First-principles data

Q: What does r2SCAN+rVV10//rev-vdW-DF2 give for the reaction Cu(cod)* → Cu(cyclo[CCH2CH2CHCHCH2CH2CH])* + H* on Al/Cu-terminated θ-CuAl2(101) (cod: 1,5-cyclooctadiene) (remark: the same calculation in rev-vdW-DF2 missed its lab check)?
A: The forward barrier Ea,fwd, referenced to the adsorbed reactant is 1.07 eV.

Q: What does HSE06 give for Zn on Ga's site next to a vacancy of P in zinc-blende GaP (F-43m) (in its lowest form at each charge) (remark: not checked against measurements)?
A: The algebraically smallest eigenvalue of Pij, the elastic dipole tensor, in the -1 charge state with EF at the valence-band edge (positive if the crystal expands) is -14.0 eV, the median eigenvalue of Pij for q = -1 and EF = Ev (positive = lattice expansion) is -4.9 eV and the largest principal value of the elastic dipole tensor in charge state -1 with the Fermi level at the VBM (positive for lattice expansion) is -1.4 eV.

Task: estimate the r2SCAN result for the niobium-oxygen pair (Nb_Hf–O_i) in m-HfO2 (charge -1, atom: O with 1 Nb at 2.00 Å, 2 Hf at 2.17 to 2.23 Å and 5 O at 2.28 to 2.57 Å, part of the defect).
Answer: ground-state Bader charge of O -1.20 e

Task: estimate the HSE06 result for near-interface V_Si in a SiO2/Si0.75Ge0.25(001) stack (Si0.75Ge0.25 strained to Si) (5.0 Å deep in Si0.75Ge0.25 from interface 1, site coordinated by 1 Ge and 3 Si) (remark: one site in one model; a nearby site is lower; a lower state of another sort isn't counted; not converged with the cell's size; this method missed its lab check).
Answer: position of the vertical 0 → -1 level above the top of the valence band of Si0.75Ge0.25 0.41 eV, E_relax after vertical transition (0 → -1) 0.17 eV, position of the vertical -1 → 0 level above the top of the valence band of Si0.75Ge0.25 0.13 eV, E_relax after vertical transition (-1 → 0) 0.12 eV and offset ΔQ of the potential energy minima in the configuration coordinate diagram, 0/-1 2.0 amu^½ Å

Task: estimate the r2SCAN result for interstitial fluorine in amorphous indium gallium oxide (In:Ga = 1:2) (avg. over sites) (remark: a learned potential made the glass; not checked against measurements; a lower hop is often missed; one hop doesn't show how mobile it is).
Answer: lowest single-jump migration energy of F (charge -1) 1.05 eV

Task: estimate the r2SCAN ΔSCF on r2SCAN+rVV10 geometries result for a C atom (in C6H16HfN2; bonded to 2 H, N and C; one of 2 alike) of the adsorbed product of the step O-H* + O-Hf(NEtMe)3* → (O)2Hf(NEtMe)2* + HNEtMe (earlier: Hf(NEtMe)4 binds at O-H and loses NEtMe as HNEtMe) on OH-terminated amorphous Ta2O5 (4.7 OH nm⁻²) (surface coverage 0.79 nm⁻²) (remark: its lab check passed, but had no case like this; one small patch, and a learned potential made the glass; the surface is metastable, as it has a lower form; the product may have lower forms).
Answer: C 1s BE (vs. E_vac of the adsorbate-free surface, one-point calibration to experiment) 290.37 eV

Q: What does r2SCAN give for Mg on Ti's site in anatase TiO2 (I41/amd) (net spin 2 μB at charge +2 and 1 μB at charge +1) (remark: the same atoms are lower as another defect; one charge would lose its carrier to a band; such energies were too low in their lab check)?
A: The vertical emission energy for radiative capture of an electron by the defect in charge state +2 is 1.53 eV.

Q: What does r2SCAN with a full core hole give for an O atom (neighbours Zn at 1.99 Å (which has 4 O), In at 2.16 Å (5 O), In at 2.17 Å (6 O), In at 2.46 Å (3 O); 2.4 Å from the defect) at an O vacancy (charge 0; the missing O was bonded to 3 In and 1 Ga; nearest metals In at 1.4 Å, Ga at 2.1 Å, In at 2.3 Å, In at 2.6 Å and Zn at 3.3 Å) in amorphous mixed oxide of indium, gallium and zinc in the atomic proportions 3:2:1 (broadening width 1 eV, energies corrected to reproduce the experimental peak in ZnO) (remark: such values missed their lab check; a learned potential made the glass; it may ionize in a larger cell)?
A: The O K-edge absorption threshold (taken at a cross-section of 0.25 Mb) is 531.31 eV, the O K-edge XAS centroid (528–548 eV) is 538.04 eV and the O K-edge NEXAFS peak energy (sole peak) is 533.5 eV.

Task: estimate the harmonic transition-state theory on r2SCAN+rVV10//rev-vdW-DF2 result for the reaction Al(N(CH3)2)2(acac)* → Al(N(CH3)2)(acac)* + N(CH3)2* on Al/Ru-terminated RuAl(110) (acac: acetylacetonate) (remark: the same calculation in rev-vdW-DF2 missed its lab check on barriers; the slab's lower magnetic state isn't used).
Answer: 200 °C forward rate constant, log10(k/s⁻¹) 3.1, 300 °C forward rate constant, log10(k/s⁻¹) 4.9, 400 °C forward rate constant, log10(k/s⁻¹) 6.2, base-10 logarithm of the per-site reverse rate constant in s⁻¹ at 300 °C and unit coverages 4.5 and log₁₀ of the surface reaction probability per collision from the gas phase at 300 °C 0.0

Task: estimate the r2SCAN result for Al on Ga's site next to Zr on Ga's site in β-Ga2O3 (C2/m) (charge +1, on the Ga site with 6 O at 1.94 to 2.07 Å) (remark: such values missed their lab check).
Answer: ΔEB(O 1s) w.r.t. perfect bulk (initial-state approx., 1 atom, 1.2 Å from defect center) 0.58 eV, ΔEB(O 1s) w.r.t. perfect bulk (initial-state approx., 1 atom, 1.4 Å from defect center) 0.35 eV, ΔEB(O 1s) w.r.t. perfect bulk (initial-state approx., 1 atom, 2.4 Å from defect center) 0.24 eV, ΔEB(O 1s) w.r.t. perfect bulk (initial-state approx., 1 atom, 2.5 Å from defect center) 0.23 eV, initial-state O 1s core-level binding-energy shift relative to the perfect crystal (single atom 2.6 Å from the defect center, lower value of the 2 inequivalent sites at that distance) 0.38 eV and initial-state O 1s core-level binding energy shift relative to the pristine crystal for an atom 2.6 Å from the defect center (higher value of 2 inequivalent site types at that distance) 0.61 eV

Q: What does optB86b-vdW on r2SCAN geometries give for Hf impurity in Ag (Fm-3m) (remark: the same calculation in r2SCAN missed its lab check on differences between solutes)?
A: The equilibrium activation energy for diffusion by the vacancy mechanism, relative to its most stable site is 1.92 eV.

Task: estimate the ωB97X-D3(BJ) result for an oxidative-addition intermediate for IrCl3(g) + SiH2Cl2(g) → IrH(SiHCl2)Cl3(g) (S = 1, with both the original and the newly formed bonds).
Answer: r(Si–H) of the scissile bond 1.67 angstrom, Mayer bond order of the Si–H bond broken in the reaction 0.52, Ir-Si bond distance (bond that forms during the reaction) 2.31 angstrom, MBO(Ir–Si) for the bond formed during the reaction 0.67, Ir-H bond distance (bond that forms during the reaction) 1.73 angstrom and MBO(Ir–H) for the bond formed during the reaction 0.41